First-principles data

Formula	Symmetry	System	Functional	Remark	Result	experiment
(110)-oriented BC8 Ge surface	-	H-passivated thin film, t = 5.0 Å	PW91	-	calculated energy gap 1.39 eV	-
GeBi2Te4	R-3m	-	r2SCAN+rVV10	-	calculated energy gap 0.73 eV	band gap = 0.2 eV (0 K)
Ge2Sb2Te5	Cm	(010) surface, 9.2 Å film	WC	doubtful: it includes the strain energy of another functional's geometry	surface energy σ 0.31 J/m2	-
PdSi	-	thin film exposing the (100) face, film thickness ~11 Å	PBE	-	a-axis lattice constant 3.466 Å; unit-cell edge length b 6.200 Å; ⟨d_NN⟩ 2.432 Å; vertical distance between the top and bottom atoms 10.15 Å	-
WSSe	P-3m1	free-standing 2D crystal, 3-layer-thick film	r²SCAN	doubtful	valence band maximum below the vacuum level 4.63 eV	-
GeI2	R-3m	-	rVV10	-	a-axis lattice constant 4.288 Å; cell length c 20.78 Å; crystal density 4.915 g cm⁻³; ⟨d_NN⟩ 3.056 Å; mean Ge–neighbor distance (6 nearest neighbors) 3.056 Å	-
GeSi3O8	P2/m	neutral Si vacancy (site 1 of 2), 48-atom cell	TPSS	doubtful: the moment doesn't fit the electron count, so bands are partly filled on this k-mesh	calculated largest E_g near the Fermi energy 3.945 eV; calculated gap between the highest occupied and lowest unoccupied levels 0.000 eV	-
trigonal Se	P3121	-	PBE	-	a-axis lattice constant 4.506 Å; cell length c 5.050 Å; crystal density 4.430 g cm⁻³; ⟨d_NN⟩ 2.404 Å; mean Se–neighbor distance (2 nearest neighbors) 2.404 Å	a = 4.36, c = 4.95 Å (gray (hexagonal)), density = 4.809 g/cm³ (gray, 298 K)
Al7GaTe4Se4	R3m	-	PBE+D4	doubtful: it includes the strain energy of another functional's geometry	mixing energy relative to Al2TeSe and Ga2TeSe in the R3m structure 3.462 meV/atom	-
Ge3N4	I-43d	neutral germanium interstitial (Ge_i), cell size N_atoms = 28	r2SCANh	-	calculated largest E_g near the Fermi energy 1.032 eV; calculated gap between the highest occupied and lowest unoccupied levels 1.032 eV	-
ordered In0.5Ga0.5Te	P2/m	neutral antisite indium on the gallium sublattice (In_Ga) (site 1 of 2), cell size N_atoms = 24	PBE	-	N(E) within ~0.4 eV of E_F 0.437 states/eV per atom	-
(100)-oriented TiSiO4 surface	Cmmm	film 12.6 angstroms in thickness	PBEsol	doubtful: it includes the strain energy of another functional's geometry	surface energy σ 0.95 J/m2	-
BiSbTe3	R3m	free-standing 2D crystal, 3-layer-thick film	LDA	-	valence band maximum below the vacuum level 5.02 eV	-
In2Ga4N3As3	P3m1	-	PBE	-	a-axis lattice constant 3.745 Å; cell length c 18.74 Å	-
Pt3PdGe2Si2	Pm	-	PBEsol	-	volume per atom 15.5 Å³/atom	-
ordered Ge1.5Si1.5N4	P-6	-	HSE06@PBE	-	calculated largest E_g near the Fermi energy 4.606 eV; calculated gap between the highest occupied and lowest unoccupied levels 4.606 eV	-
ordered SrAl0.25Ga0.75SiH	P3m1	-	PBEsol	-	volume per atom 18.2 Å³/atom	-
RbTi2CP	P4mm	-	PBEsol	doubtful	stiffness matrix element C11 130.8 GPa; stiffness matrix element C12 66.58 GPa; stiffness matrix element C13 16.03 GPa; stiffness matrix element C33 58.78 GPa; stiffness matrix element C44 0.15 GPa	-
La3Ce	Pm-3m	-	PBEsol	-	calculated energy gap 0.00 eV	-
LaB6	Pm-3m	neutral missing boron atom (V_B), La-rich case, periodic cell with 28 atoms	r²SCAN	-	defect formation energy 2.83 eV	-
(10-10)-oriented 2H-SiC surface	P63mc	H-passivated thin film, t = 10.7 Å	PBEsol	-	film thickness t between the outermost non-hydrogen atom centers 8.837 Å; shortest distance between non-H atoms 1.873 Å	-
wurtzite ZnS	P63mc	substitutional chlorine on the sulfur site (Cl_S), 1 of 18 replaced	RPBE	doubtful: it includes the strain energy of another functional's geometry	ΔE_sub 1.60 eV	-
(110)-oriented ZnBaF4 surface	Cmc21	film 4.0 angstroms in thickness	PBEsol	-	valence band maximum below the vacuum level 6.88 eV	-
NbSiC2	P63mc	substitutional gallium on the silicon site (Ga_Si), 1 of 8 replaced	PBEsol	-	a-axis lattice constant 3.232 Å; cell length c 10.89 Å; ⟨d⟩ from the doped site to its 4 NNs 2.066 Å; relative change in volume per atom 1.226 %	-
zinc-blende GaP	-	neutral missing phosphorus atom (V_P), P-rich case, periodic cell with 32 atoms	PET-OMat-S (machine-learned potential)	-	defect formation energy 3.17 eV	-
HfNb2O6	P42/mnm	neutral missing niobium atom (V_Nb), cell size N_atoms = 36	PBEsol	doubtful	total spin magnetic moment of the cell 0.027 μ_B; largest on-site spin moment 0.009 μ_B	-
TeO2	P43212	neutral oxygen interstitial (O_i), Te-rich case, periodic cell with 24 atoms	SevenNet-l3i5 (machine-learned potential)	-	defect formation energy 2.74 eV	-
SnGeSi2O8	C2	-	r²SCAN	-	volume per atom 15.1 Å³/atom	-
CuNi	-	thin film exposing the (11-20) face, approximately 7 Å thick, {110} in cubic notation, with platinum replacing the outermost copper	PBEsol	-	net magnetic moment μ 0.33 μ_B/atom	-
GaB2As3	P3m1	substitutional silicon on the boron site (Si_B) (site 1 of 2), 1 of 8 replaced	PBE0	doubtful	total spin magnetic moment of the cell 0.499 μ_B; largest on-site spin moment 0.025 μ_B	-
(100)-oriented Ga2AlN3 surface	Imm2	film 6.3 angstroms in thickness	r²SCAN	-	valence band maximum below the vacuum level 5.93 eV	-
(001)-oriented tetragonal gamma-AlLiO2 surface	-	film 4.7 angstroms in thickness	HSE06@PBE	-	calculated smallest direct gap 5.096 eV	-